Simulation summary

According to HSE06 hybrid DFT, a neutral Ag vacancy (site 3 of 4) in Ag5In2Sn (Pmmm) (32-atom cell, from the pure elements) (remark: doubtful: it includes the strain energy of another functional's geometry) has an energy of formation of 0.41 eV. According to DFT (PBEsol), the Ni$_{Pd}$ defect in Sr$_{2}$PdAuIn$_{4}$ (Amm2) (1 of 4 replaced) has a near-Fermi-level density of states (DOS, window half-width ≈ 0.4 eV) of 0.421 states/eV per atom. According to HSE06 hybrid DFT, the (010) surface of Mg2Pt3Pd8 (P-1) (11.8 Å film) has a work function of 4.55 eV. Experimentally, WO2 (P21/c) has a work function of 4.95 eV. According to DFT (PBEsol), the (110) WO$_{2}$ surface (Fm$\bar{3}$m) (film 13.8 angstroms in thickness) has a work function of 4.01 eV. At the r2SCAN+SOC level, ZrTiCSe (P63mc) shows a near-Fermi-level density of states (DOS, window half-width ≈ 0.4 eV) of 0.282 states/eV per atom. At the DFT-LDA level, a freestanding sheet of ZrSnS$_{4}$ (Cm) (1-layer) shows an IP of 6.70 eV. At the DFT (PBEsol) level, the (001) AgGaOS surface (P2$_{1}$/c) (film 14.6 angstroms in thickness) shows a surface energy γ of 0.48 J/m². According to r2SCAN meta-GGA, LaNi4Si2 (I4/mcm) has a lattice parameter a of 7.309 Å, a c lattice constant of 7.294 Å, a D$_{calc}$ of 7.328 g/cm3, a mean nearest-neighbor separation of 2.437 Å and a minimum atomic pair distance r$_{min}$ of 2.329 Å. According to r2SCAN meta-GGA, the Cd$_{In}$ defect (next to 4 S) in In$_{6}$Se$_{3}$S$_{5}$ (R3m) (1 of 12 replaced) has a ΔE$_{sub}$ of -0.84 eV. At the LAK level, the (110) zinc-blende BePo surface (film 12.3 angstroms in thickness) (remark: doubtful: it includes the strain energy of another functional's geometry) shows a surface energy γ of 0.34 J/m². According to rev-vdW-DF2, Sb2AsTe2 (C2/m) has an average volume per atom of 29.9 Å³ per atom. At the HISS level, the (101) Ta$_{3}$Mo$_{2}$Fe surface (P4/mmm) (film 9.0 angstroms in thickness) (remark: doubtful: it includes the strain energy of another functional's geometry) shows a surface energy γ of 3.13 J/m². According to r2SCAN meta-GGA, a neutral Ta vacancy (site 1 of 2) in HfTa2Nb3C6 (P3m1) (48-atom cell, from the pure elements) has an energy of formation of 5.53 eV. According to DFT (PBEsol), Y$_{6}$RuSb$_{2}$ (P$\bar{6}$2m) has a near-Fermi-level density of states (DOS, window half-width ≈ 0.2 eV) of 1.070 states/eV per atom, an isotropic shear modulus μ (Hill approximation) of 37.18 GPa, a Young's modulus (Voigt–Reuss–Hill average) of 94.36 GPa, a second-order elastic constant C$_{11}$ of 114.4 GPa, a second-order elastic constant C$_{12}$ of 50.72 GPa and a second-order elastic constant C$_{13}$ of 46.54 GPa. According to r2SCAN meta-GGA, VMo$_{2}$CrN$_{4}$ (P3m1) has a near-Fermi-level density of states (DOS, window half-width ≈ 0.2 eV) of 0.401 states/eV per atom. At the r2SCAN meta-GGA level, the Y$_{Ti}$ defect in TiAu$_{2}$ (I4/mmm) (1 of 9 replaced) shows a near-Fermi-level density of states (DOS, window half-width ≈ 0.4 eV) of 0.501 states/eV per atom, a spin polarisation near the Fermi level of 38.66 %, a M$_{tot}$ per cell of 4.336 μ_B and a maximum local spin moment of 0.608 μ_B.